DFT results

Task: estimate the rev-vdW-DF2 result for 1T-ZrS2 (monolayer, free-standing), defect: O adatom (remark: the same atoms are lower as another defect; not checked against measurements).
Answer: neutral defect formation energy referenced to O2 gas -0.70 eV

Task: estimate the LAK on r2SCAN geometries result for a Zn atom (bonded to 4 O; 3.67 Å from the defect) at interstitial H (charge -1; as H on metal; nearest metals In at 1.9 Å, In at 1.9 Å, In at 3.0 Å, In at 3.1 Å and In at 3.4 Å) in indium zinc oxide (amorphous, 2 In per 1 Zn) (remark: such values missed their lab check; a learned potential made the glass; the structure isn't a minimum in HSE06; usually not the lowest form at this charge).
Answer: ⁶⁷Zn quadrupolar coupling constant C_Q 22.7 MHz

Q: What does harmonic transition-state theory on r2SCAN+rVV10//rev-vdW-DF2 give for the step Nb(CH3)3Cl2* + H* → Nb(CH3)2Cl2* + CH4* on NbSi2(10-12) with Si termination (remark: the same calculation in rev-vdW-DF2 missed its lab check on barriers; the surface itself rearranges)?
A: The base-10 logarithm of the per-site reverse rate constant in s⁻¹ at 300 °C and unit coverages is -8.4.

Q: What does PBE0-D3(BJ)//ωB97X-D3(BJ) give for the gas-phase dissociative ionization e⁻ + Si(OMe)2(OtBu) → Si(OMe)(OtBu) + OCH3⁺ (rearranged) + 2 e⁻ (remark: not checked against measurements)?
A: The thermochemical threshold at 0 K is 10.17 eV.

Q: What does r2SCAN give for a Zn atom (neighbours O at 1.86, 1.92 and 2.14 Å; H at 1.70 Å; nearest metal In at 2.97 Å; 1.7 Å from the defect) at an O vacancy holding one H (charge +1; as H on metal; the missing O was bonded to 1 In and 3 Zn; nearest metals Zn at 1.8 Å, Zn at 2.0 Å, In at 2.2 Å, Zn at 2.6 Å and Ga at 3.3 Å) in InGaZnO4 in the amorphous phase (remark: such values missed their lab check; a learned potential made the glass)?
A: The ⁶⁷Zn quadrupolar coupling constant C_Q is 28.4 MHz and the electric-field-gradient (EFG) asymmetry η is 0.34.

Task: estimate the r2SCAN+rVV10 result for rutile-structured TiO2 with Ti-site co-substitution of 1 Al and 1 Sb per 16-f.u. supercell (lowest arrangement found, stress-free, space group Fmm2, the ideal rutile cell's axes a ≤ b) (remark: this method missed its lab check; the cell is polar, so this may be a frozen ferroelectric's response; undoped rutile TiO2 comes out much too soft).
Answer: soft TO mode frequency for E ∥ a 68 cm-1, frequency of the b-polarised soft phonon 68 cm-1, polar soft-mode frequency ωSM along c 79 cm-1, fraction of the a-axis ionic permittivity due to the soft mode 0.21, ratio of the soft-mode dielectric strength to the ionic permittivity along b 0.21 and soft-mode fraction of the ionic dielectric tensor component ε_ion,cc 0.21

Q: What does scalar-relativistic CCSD(T) give for a free pair of neutral fluorine and aluminum atoms (lowest state found, classical two-body scattering using the repulsive portion of V(R), COM collision energy) (remark: not checked against measurements)?
A: The momentum-transfer cross section at 100 eV is 2.11 Å², the momentum-transfer cross section at 300 eV is 1.10 Å², the momentum-transfer cross section at 1000 eV is 0.454 Å² and the momentum-transfer cross section at 3000 eV is 0.181 Å².

Task: estimate the PBEsol on r2SCAN geometries result for manganese diffusing by the vacancy mechanism in hafnium nitride (HfN) (Fm-3m) (occupying the N lattice site, associated with a missing N atom) (remark: not checked against measurements; activation energies built on it missed their lab check).
Answer: 3D migration barrier 2.42 eV and peak energy of the highest impurity–vacancy exchange step, measured from the most strongly bound impurity–vacancy pair 1.64 eV

Q: What does r2SCAN on HSE06 geometries give for the V_{Si}-V_{Si} associate in diamond cubic Si (charge -1, spin 1/2, about Cs symmetry, nucleus: Si with 3 Si at 2.34 to 2.35 Å, 5.89 Å from the atom with the most spin) (remark: the ground state is unsure; may not be the lowest state of this charge; may be spin-contaminated; not the lowest state that a search found)?
A: The Voronoi spin population of the atom is -0.414 electrons.

Q: What does transition-state theory on optB88-vdW//r2SCAN+rVV10 give for the reaction O-H* + MoO2Cl2 → O-MoO2Cl* + HCl at a full inhibitor layer of pivalic acid (bound by tBuCOOH + OH* → C5H9O2* + H2O; 2.8 per nm²) on amorphous SiO2 film surface with an areal OH density of 4.1/nm² (in-plane cell area 1.45 nm², pressure of the gas 10 Pa) (remark: not checked against measurements; one patch of a glass that a learned potential made; the slab has a lower form; with estimated vibrations)?
A: The activation energy of the reaction from the adsorbed state, from the local Arrhenius slope at 400 °C is 0.71 eV, the log10(k/s⁻¹) from the adsorbed state at 400 °C is 7.9, the lg(k_rev/s⁻¹), T = 400 °C is 11.2 and the log10 of the probability of reaction per gas-surface collision at 400 °C is -4.4.

Q: What does HSE06 on r2SCAN geometries give for an O atom (bonded to 1 In and 3 Zn; 3.10 Å from the defect) at an O vacancy (charge 0; the missing O was bonded to 1 In and 3 Zn; nearest metals In at 1.7 Å, Zn at 1.8 Å, Zn at 1.9 Å, Zn at 2.3 Å and Zn at 3.4 Å) in indium zinc oxide (amorphous, 1 In per 3 Zn) (remark: such values missed their lab check; a learned potential made the glass)?
A: The NQCC C_Q for ¹⁷O is 4.18 MHz.

Q: What does TASK on r2SCAN geometries give for GaAs (F-43m) with S on 3.7% of the As sites (8.1×10²⁰ cm⁻³) (periodic array of neutral dopants, at the undoped r2SCAN lattice, no spin-orbit coupling) (remark: the same calculation in HSE06 missed its lab check; the sampled k-points may miss some valleys)?
A: The m*e,opt is 0.239 m_0 and the Drude plasma frequency is 2.17 eV.

Q: What does rev-vdW-DF2 give for C/Al3Ti(110) adlayer system with atomic C on the Al termination (supercell area of 1.4 nm²) (remark: not checked against measurements; the surface itself rearranges; lies above a mixture of thinner and denser layers in rev-vdW-DF2; may be far too high, as forms that rebuild the surface were set aside)?
A: The average formation energy per adsorbate with respect to CH4 and H2 gases, 8.6 adsorbates/nm² is 1.77 eV.

Q: What does HSE06 give for a C_{Ga} center in 3C-GaP (charge state -1, C relaxed off-center) (remark: from a small supercell, whose images affect the defect strongly)?
A: The C self-force constant along the softest principal axis is 4.2 eV/Å², the on-site force constant of C along the intermediate principal axis is 23.2 eV/Å² and the largest eigenvalue of the on-site force-constant matrix of C is 23.2 eV/Å².

Q: What does r2SCAN+rVV10 give for a C atom (in C3H9Si; bonded to 3 H and Si; one of 3 alike) of the adsorbed product of the step O-H* + SiMe3(NMe2) → O-SiMe3* + HNMe2 on 4H-SiC(0001):OH (all top Si atoms singly terminated) (1.02 nm⁻² coverage) (remark: an idealized termination; the product may have lower forms)?
A: The bond distance R(C–H) is 1.09 angstrom, the bond distance R(C–Si) is 1.87 angstrom and the vertical distance above the highest heavy atom of the adsorbate-free surface is 2.5 angstrom.

Q: What does r2SCAN ΔSCF give for a Hf atom (bonded to 8 O at 2.07 to 2.42 Å; 3.3 Å into the amorphous HfO2 from the electrode's outer plane) in a stack of amorphous HfO2 between TiN(001) electrodes with 5.2 more O per nm² (remark: atoms' shifts narrowly missed their lab check; one small model of the interface; the stack has a lower, rebuilt form; the shift's zero is unsure by a few tenths of an eV; the frozen core made Hf's shifts 21% too large in test molecules)?
A: The Hf 4f CLS vs. mean BE in a-HfO2 at 3–5.5 Å from the metal is 0.61 eV.